Calculated properties

r2SCAN+rVV10 with HSE06 band edges run on orthorhombic RuB2(001) on top of monoclinic ZrO2(110) (remark: this method failed a lab check: a barrier's change between two metals on one substrate) finished: Schottky barrier to the conduction band = 1.89 eV, Schottky barrier to the valence band = 3.32 eV
r²SCAN run on Hf3Rh2C2 (I4/mmm), (110) surface finished: specific surface energy = 1.9 J m-2
HSE06 with r2SCAN's spin-orbit shift run on CdCl2 on SnSe2 finished: calculated bandgap of the bottom layer = 1.45 eV, calculated bandgap of the top layer = 5.39 eV
r²SCAN run on orthorhombic Fe4ZrSi2 (Pnnm, orthorhombic) finished: maximum atomic magnetic moment μ_max = 2.58 Bohr magnetons, saturation magnetisation μ_0M_s = 1.15 T, absolute value of the spin polarization at E_F = 4 %, ferromagnetic stabilization energy relative to the lowest competing magnetic order = 4 meV per magnetic atom
r²SCAN run on monoclinic Ni5O6 (C2/m, monoclinic) finished: average volume per atom = 9 Å³/atom
r2SCAN+rVV10 run on orthorhombic Rb2PtS2(001) deposited on trigonal La2O3(01-11), coincidence cell 3 finished: work of separation W_sep = 0.354 J m-2, shortest film–substrate distance = 2.62 angstrom, interface dipole = -1.02 eV
r²SCAN run on Ir3Ba on amorphous Al2O3 (remark: a learned potential made the glass) finished: vacuum work function of the separated metal slab = 2.24 eV, rigid work of separation = 1.36 J m-2
r2SCAN+rVV10 run on orthorhombic Ag2SiTe3 (Imm2, orthorhombic) finished: modulus of rigidity (G) = 13 GPa, Young's modulus E = 36 GPa
r2SCAN+rVV10 with HSE06 band edges run on α-BiTaO4(010) on an orthorhombic AlInN2(010) [wurtzite (10-10)] substrate finished: ΔE_v (film relative to the substrate) = -0.452 eV, ΔE_c (film relative to the substrate) = 1.25 eV
r2SCAN+rVV10 with HSE06 band edges run on Fm-3m Au(111) on F-43m GaP(111)A, fit 2 (remark: this method failed a lab check: a barrier's change between two metals on one substrate) finished: Schottky barrier to the conduction band = 1.55 eV, Schottky barrier to the valence band = 0.660 eV [observed: Au on GaP: Schottky barrier for electrons = 1.3 eV (n-type, contact without grown oxide), Schottky barrier for holes = 0.94 eV]
r2SCAN+rVV10 run on Ni(001) on a CaSnO3(001) substrate finished: interfacial separation = 1.11 angstrom
r2SCAN with hybrid band edges run on GaN/a-Al0.9Y0.1O1.5 interface (remark: a learned potential made the glass; this method failed a lab check: barrier for electrons) finished: conduction band discontinuity (insulator relative to the semiconductor) = 2.45 eV
r2SCAN+rVV10 run on β-Ta2N(0001) deposited on rhombohedral MoS2(0001) finished: shortest film–substrate distance = 2.46 angstrom, interface dipole = -0.0632 eV
r2SCAN+rVV10 run on Pmmn Ag3Sn(001) on Pbcn W2C(101) finished: work of separation W_sep = 2.76 J m-2, shortest film–substrate distance = 2.31 angstrom, junction contact potential = 0.104 eV
r2SCAN+rVV10 with HSE06 band edges run on tetragonal BaZrN2(001) on a cubic InP(100) substrate finished: ΔE_v (film relative to the substrate) = -0.908 eV, ΔE_c (film relative to the substrate) = -0.306 eV
r2SCAN+rVV10 run on cubic Sc3InN(100) deposited on orthorhombic PtGeSe(010) finished: shortest film–substrate distance = 2.64 angstrom, interface dipole = -2.18 eV